Calculated properties

[LAK on r2SCAN geometries] reduced-density amorphous InGaZnO4 (ρ = 4.75 g cm⁻³), Ga atom (bonded to 4 O; 2.46 Å from the defect) at interstitial H (charge +1; as a hydroxyl; nearest metals Zn at 2.4 Å, Ga at 2.5 Å, Zn at 2.7 Å, Zn at 3.3 Å and Zn at 3.3 Å) (remark: such values missed their lab check; a learned potential made the glass; includes a lasting rearrangement of the glass): ⁷¹Ga QCC (C_Q) = 20.6 MHz